Simulation summary

We ran HSE06 on TiMo₂Si₂C₅ (P3m1, trigonal) and found that its enthalpy of formation is 0.12 eV atom⁻¹.
We ran PBEsol on Ag2SiSn (P4/mmm) and found that its enthalpy of formation is 0.21 eV atom⁻¹.
We ran r²SCAN on cubic Laves phase SrPd₂ and found that its enthalpy of formation is -0.67 eV atom⁻¹.
We ran r²SCAN on the hafnium vanadium carbide HfVC (Fmmm, orthorhombic) and found that its enthalpy of formation is -0.16 eV atom⁻¹.
We ran MS-B86bl on the lanthanum gallium antimonide LaGa₂Sb (P4/mmm, tetragonal) (remark: doubtful: it includes the strain energy of another functional's geometry) and found that its enthalpy of formation is -0.63 eV atom⁻¹.
When the cadmium mercury zinc telluride CdHgZn₂Te₄ (P3m1, trigonal) is calculated with AM05 (remark: doubtful: it includes the strain energy of another functional's geometry), the enthalpy of formation is -0.33 eV atom⁻¹.
When Zr₂CSn (R3̄m, rhombohedral) is calculated with r²SCAN, the enthalpy of formation is -0.86 eV atom⁻¹.
When CsKLiBi intermetallic (R3m, rhombohedral) is calculated with HSE06, the enthalpy of formation is -0.43 eV atom⁻¹.
When strontium titanium trioxide (SrTiO₃) (P2₁/m, monoclinic) is calculated with SCAN (remark: doubtful: it includes the strain energy of another functional's geometry), the enthalpy of formation is -3.43 eV atom⁻¹. As measured, SrTiO3 (Pm-3m) has a formation enthalpy of -398.9 kcal/mol, or -3.46 eV/atom.
We ran PBEsol on Mg2Sb3As (C2) and found that its enthalpy of formation is -0.19 eV atom⁻¹.
When InGa3PSbAs2 (Pmm2) is calculated with r2SCAN+D3(BJ), the enthalpy of formation is -0.36 eV atom⁻¹.
When InAl₂As₂Sb (Pm, monoclinic) is calculated with HSE06, the enthalpy of formation is -0.40 eV atom⁻¹.
When CsAgTe (P4/nmm) is calculated with BEEF-vdW, the enthalpy of formation is -0.64 eV atom⁻¹.
When Ag₂MgSiS₃Se (Cm, monoclinic) is calculated with PBEsol, the enthalpy of formation is -0.61 eV atom⁻¹.
We ran SCAN+rVV10 on the titanium niobium aluminum carbide TiNbAlC (P6̄m2, hexagonal) and found that its enthalpy of formation is -0.75 eV atom⁻¹.
When GaAl₃P₂Bi₂ (R3m, rhombohedral) is calculated with r2SCAN+SOC, the enthalpy of formation is -0.18 eV atom⁻¹.